Simulation summary

OH-terminated amorphous SiO₂ (4.1 OH nm⁻²), band of the symmetric Si-O stretch of OH bonded to Si (mixed with the Si-O stretch of OH bonded to Si; one mode per cell), 1.5 nm² cell / rev-vdW-DF2 (remark: not checked against measurements; one small patch, and a learned potential made the glass) / IR intensity per cell from the dynamic dipole normal to the surface 21 km/mol
interstitial Zn atom in Si-rich hydrogenated amorphous silicon nitride (a-SiN:H) containing 13 at.% H, charge 0, mean over cells / r²SCAN (remark: the glass is a bond-switching model) / network deformation energy of the glass in the activated state of the diffusion hop 2.40 eV
zirconium diboride in No. 191, iron diffusion by exchange with a vacancy, on Zr's site, paired with a vacancy of Zr / PBEsol on r2SCAN geometries (remark: not checked against measurements; may not be converged with the cell's size) / solute–vacancy binding energy (positive = attractive) 0.05 eV
α-Al2O3 in R-3c, interstitial Al, charge +3, S6 symmetry / HSE06 at r2SCAN's lattice / mean Al–O distance (defect Al to 6 O neighbours) 1.857 Å
zinc-blende GaAs in F-43m, Pt on Ga's site, charge +1, no free-carrier scattering / PBEsol (partly with r2SCAN force constants) + T-matrix and Boltzmann transport (remark: the same calculation in r2SCAN missed its lab check on dopants that give free carriers; the defect's scattering is probably a little low; rough, as its electronic state depends on the k-points; the force constants are rough; sensitive to a small gap between the defect's levels) / defect concentration for a 10% reduction in lattice thermal conductivity at 300 K 2e+18 per cm³ / defect concentration for a 50% reduction in lattice thermal conductivity at 300 K 4.2e+19 per cm³
interstitial-type N defect near the boundary of a SiO₂ layer on Si₃N₄, 1.7 Å into the amorphous SiO2 from interface 1, bonded to 3 Si at charge +1, bonded to 2 Si at charge -3 / HSE06 (remark: one site in one model; a metastable level; includes a wider rearrangement of the stack; the defect moves or rebonds away from this site; not converged with the cell's size; its depth differs with its charge; this method missed its lab check) / (-1/-2) charge transition level above the VBM of amorphous Si₃N₄ 1.86 eV / (-1/-2) charge transition level below the CBM of amorphous Si₃N₄ 2.58 eV / (-1/-2) charge transition level above the VBM of amorphous SiO₂ 4.27 eV / (-1/-2) charge transition level below the CBM of amorphous SiO₂ 3.20 eV / (-2/-3) charge transition level above the VBM of amorphous Si₃N₄ 1.77 eV / (-2/-3) charge transition level below the CBM of amorphous Si₃N₄ 2.68 eV
third intermediate in the aqueous cleavage of the Si-O bond of SiF2-O in the ring SiF2O(SiH2O) (a cluster model of strained SiO2) by H3PO4, 3 further explicit waters, etchant at 1 mol/L, associative path; at this point: adduct / ωB97M-V/SMD//B3LYP-D4 / Wiberg bond index of the Si–O bond to the leaving group 0.48 / partial charge on the central Si from IAO population analysis 1.91 e / leaving O atom charge (IAO) -0.98 e
gaseous Ni(CO)3(py), name: tricarbonyl(pyridine)nickel / G0W0@ωB97X-D3(BJ)//ωB97X-D3(BJ) (remark: not checked against measurements) / binding energy of occupied level 13 counted down from the HOMO, degenerate levels counted once 15.7 eV / binding energy of occupied level 14 counted down from the HOMO, degenerate levels counted once 16.8 eV / binding energy of occupied level 15 counted down from the HOMO, degenerate levels counted once 16.8 eV / binding energy of occupied level 16 counted down from the HOMO, degenerate levels counted once 18.3 eV / binding energy of occupied level 17 counted down from the HOMO, degenerate levels counted once 18.4 eV / binding energy of occupied level 18 counted down from the HOMO, degenerate levels counted once 18.6 eV
a-InGaO (In:Ga = 1:2), O atom (bonded to 2 In and 1 Ga; 3.96 Å from the defect) at an O vacancy (charge +2; the missing O was bonded to 2 In and 1 Ga; nearest metals In at 1.6 Å, Ga at 2.6 Å, In at 2.6 Å, Ga at 3.1 Å and Ga at 3.6 Å) / r²SCAN (remark: such values missed their lab check; a learned potential made the glass; includes a lasting rearrangement of the glass) / ¹⁷O quadrupole coupling constant (C_Q) 4.24 MHz / asymmetry η_Q of the quadrupole coupling tensor 0.37
wurtzite aluminum nitride in No. 186, nearest-neighbor Hf_Al–Ti_Al pair, charge 0, spin 1, about C1 symmetry, nucleus: N with 2 Al at 1.82 to 1.85 Å, 1 Hf at 2.02 Å and 1 Ti at 2.02 Å, 2.02 Å from the atom with the most spin / HSE06 (remark: the sign means little, as η is near 1) / ¹⁴N nuclear quadrupole coupling constant 0.65 MHz / asymmetry of the EFG tensor 0.91
defective anatase TiO₂ (16 f.u. cell, 4 Ti → P, 1 Ti vacancy), lowest arrangement found, stress-free, space group P1 / DD-PBE0 on r2SCAN+rVV10 geometries (remark: not checked against measurements) / calculated VBM–CBM gap 4.47 eV
reaction MoOCl4(g) + 3 SiH4(g) → MoSi2(s) + SiCl4(g) + 5 H2(g) + H2O(g) / RPBE//rev-vdW-DF2 (remark: this method missed its lab check, putting depositions too far uphill) / electronic contribution to the reaction energy -3.47 eV / ΔG at 200 °C with each gas at 1 bar -4.83 eV / ΔG at 300 °C with each gas at 1 bar -5.11 eV / ΔG at 400 °C with each gas at 1 bar -5.40 eV
CH₃CH(CH₃)NH adsorbed on Al/Cu-terminated η2-CuAl (001) (b < c < a axis convention) / optB88-vdW//rev-vdW-DF2 (remark: the same calculation in rev-vdW-DF2 missed its lab check) / formation energy w.r.t. CH₄(g) + NH₃(g) + H₂(g) 0.47 eV
m-hafnium oxide, nearest-neighbor Al_Hf–Ca_Hf pair, charge -3, atom: O with 1 Al at 1.82 Å, 1 Hf at 2.01 Å and 1 Ca at 2.31 Å, 1.8 Å from the defect / HSE06 ΔSCF on r2SCAN geometries (remark: such values missed their lab check) / O 1s XPS chemical shift vs. the equivalent site in the defect-free crystal -1.49 eV / O 1s core-level binding energy shift relative to the average over O sites in the perfect crystal -1.75 eV
β-Si₃N₄(0001) with 6.0 NH₂/nm² and 6.0 NH/nm², band of the N-H stretch of hydrogen-bonded NH bonded to two Si (one mode per cell) at the reacting site after the step N-H* + SiPh(OMe)3 → N-SiPh(OMe)2* + MeOH, 1.5 nm² cell / r2SCAN+rVV10 (remark: such values missed their lab check in r2SCAN+rVV10; the product may have lower forms; rough for a hydrogen-bonded group) / Morse-estimated fundamental ν_01 3041 cm-1
bare (0001)-oriented ruthenium surface, ordered monolayer of the thiol C18H38S (R-SH → RS* + ½ H2, R = octadecyl), 5.29 molecules per nm², 1 per cell / rev-vdW-DF2 (remark: this kind of calculation missed its lab check; such changes were mostly too negative) / work function shift relative to the uncoated surface -2.49 eV
amorphous SiO2 on amorphous InGaZnO4 (model 2), O atom (bonded to 2 Si at 1.63 to 1.64 Å with an angle of 126°; 2.7 Å from the defect's centre; 1.1 Å into the amorphous SiO2 from the interface) at an O vacancy with added N (charge -1; 1.7 Å into the amorphous SiO2 from the interface) in a stack / PBEsol ΔSCF on HSE06 geometries (remark: atoms' shifts narrowly missed their lab check; one small model of the interface) / ΔE_B(O 1s) relative to the same atom in the defect-free system -0.55 eV / initial-state term of ΔE_B(O 1s) relative to the same atom in the defect-free model -0.56 eV / final-state relaxation contribution to the O 1s BE shift vs. the same atom with no defect 0.01 eV
gaseous RhH(CH2CHCH2)(GeH3)(CO) / ωB97X-D3(BJ) / electric dipole moment 2.04 D
bare (111)-oriented rhodium surface, surface Rh atom (bonded to 9 Rh, and to Cl of the adsorbate; level with the adsorbate-free surface's top heavy atom; one of 6 alike) beside intact adsorbed WCl6, coverage 1.01 per nm² / r2SCAN ΔSCF on r2SCAN+rVV10 geometries (remark: its lab check passed, but had no case like this; at best metastable, as a reacted form is lower) / E_B(Rh 3d5/2) (E_F = 0, calibrated to one experimental line) 306.96 eV / ΔE_B(Rh 3d5/2) relative to the substrate line -0.26 eV / Rh 3d5/2 XPS shift due to initial-state effects, measured from the substrate's own peak -0.36 eV / final-state (screening) contribution to the Rh 3d5/2 binding energy shift from the substrate line 0.10 eV
substitutionally Tl-doped Σ9 (221)[1-10] symmetric tilt boundary in fcc Au, one Tl atom per 0.51 nm² of boundary, pulled along its normal at 0 K with the lateral lattice held, 76-site bicrystal 5.8 Å across at its narrowest with boundaries 13 Å apart, strain counted from the clean bicrystal's length, tension positive / PBEsol (remark: not fully relaxed) / normal stress under 12% tensile strain 7.6 GPa / normal stress under 15% tensile strain 6.9 GPa / normal stress under 18% tensile strain 6.8 GPa
a single W adatom on Ag(110) / transition-state theory on PBEsol with r2SCAN+rVV10's prefactor (remark: the same calculation in r2SCAN+rVV10 missed its lab check on barriers; the adatom is metastable, as it's lower once it enters or rearranges the surface) / single-path hopping rate in the second most favourable direction at 25 °C 1.3e-15 s⁻¹ / single-path hopping rate in the second most favourable direction at 100 °C 4e-10 s⁻¹ / single-path hopping rate in the second most favourable direction at 250 °C 0.00070 s⁻¹ / single-path hopping rate in the second most favourable direction at 400 °C 2.0 s⁻¹
protonolysis reaction SiHCl₂CH₃(g) + HCl(g) → SiHCl₃(g) + CH₄(g) / ωB97M-V//ωB97X-D3(BJ) / Eckart tunneling coefficient of the highest-lying transition state at 100 °C 1.3 / Eckart tunneling coefficient of the highest-lying transition state at 200 °C 1.1 / Eckart tunneling coefficient of the highest-lying transition state at 300 °C 1.1 / Eckart tunneling coefficient of the highest-lying transition state at 400 °C 1.1
the reaction SiCl4* → SiCl3* + Cl* on Si-terminated PtSi(011) (axes b < a < c) precovered with 5.1 F per nm², 1.58 nm² cell / rev-vdW-DF2 (remark: the surface itself rearranges; the layer rearranges into a higher form than its reference, and a lower one may exist) / length of the breaking Cl-Si bond in the transition state 2.17 Å / magnitude of the TS imaginary frequency with the slab atoms held fixed 88 cm-1 / transition-state net Bader charge of the adsorbate -0.11 e / zero-point energy correction to the forward activation energy -0.02 eV
SiH₂Cl₂* → SiH₂Cl* + Cl* step on Si-terminated CoSi₂(111) at a 1,4-diisopropyl-1,4-diazabutadiene (iPr-dad) precoverage of 0.7 nm⁻², 1.49 nm² cell, iPr-dad: 1,4-diisopropyl-1,4-diazabutadiene / rev-vdW-DF2 (remark: this method missed its lab check on clean surfaces' barriers; the clean surface was searched harder than the layer; the clean surface's cell may differ in width; it binds differently on the clean surface) / ΔE_a,app (covered − clean), with gas-phase reference states -0.30 eV
ZnMgSe₂ in No. 115, Cu_Mg, an ordered alloy, with the pure elements as reservoirs / rev-vdW-DF2 with HSE06 band edges (remark: not checked against measurements) / formation energy with the Fermi level at midgap 2.66 eV / q minimizing the formation energy E_f(q) at E_F = E_g/2 above the VBM -1 e
single adatom of Ti at a step of type A (square microfacet) on Pt(111) / RPBE (remark: the same calculation in r2SCAN+rVV10 missed its lab check on metal adatoms) / adatom adsorption energy at the lower step edge, referenced to the isolated atom (negative if bound) -7.253 eV
an O vacancy holding two H in amorphous In-Ga oxide (In:Ga = 1:1), mean over sites / HSE06 (relaxed in HSE06) + transition-state theory with r2SCAN prefactors (remark: a learned potential made the glass; not checked against measurements) / log₁₀(k/s⁻¹), 2 M–H → M–H + hydroxyl via the lowest barrier, charge state 0, 100 °C -3.2 / log₁₀(k/s⁻¹), 2 M–H → M–H + hydroxyl via the lowest barrier, charge state 0, 250 °C 1.4
gaseous SiF3(NHtBu), name: (tert-butylamino)trifluorosilane / binary-encounter-Bethe (BEB) theory on G0W0 levels//ωB97X-D3(BJ) (remark: not checked against measurements) / electron energy at the ionization cross section maximum 88 eV
wurtzite GaN in P63mc, Hg on Ga's site, charge +1, spin 1, about Cs symmetry, nucleus: Ga with 4 N at 1.93 to 1.95 Å, 3.91 Å from the atom with the most spin, mean of 2 alike / DD-PBE0 on HSE06 geometries / ⁶⁹Ga quadrupole coupling constant -7.72 MHz / net unpaired spin inside the atomic Voronoi polyhedron 0.002 electrons
BN in F-43m, Mg on B's site next to a vacancy of N, charge +1, spin 1/2, about C3v symmetry / DD-PBE0 on HSE06 geometries / integrated spin density summed over all B sites 0.59 electrons / integrated spin density summed over all Mg sites 0.16 electrons / integrated spin density summed over all N sites 0.24 electrons
amorphous In-Ga-Zn oxide (In:Ga:Zn = 4:2:3), O atom (neighbours Ga at 1.88 Å (which has 4 O), Zn at 1.97 Å (4 O), Zn at 2.08 Å (4 O), In at 2.18 Å (6 O)), defect-free, quenched sample 5, 1 eV broadening, energy scale calibrated to ZnO's measured peak / r2SCAN with half a core hole (remark: such values missed their lab check; a learned potential made the glass) / X-ray absorption onset E_onset at the O K edge (0.25 Mb criterion) 532.56 eV / O K-edge absorption centroid position in the 528–548 eV window 538.92 eV / position of the 1st of 3 absorption peaks at the O K edge 534.6 eV / energy of the 2nd of 3 maxima in the oxygen K-edge X-ray absorption spectrum 538.6 eV / O K-edge XANES peak position (peak 3 of 3) 543.1 eV
single Ta adatom on a WSe₂ monolayer / r2SCAN+rVV10 (remark: this method missed its lab check on metal adatoms; one such structure, met by chance) / E_ad from the free atom, after surface incorporation or rearrangement -5.032 eV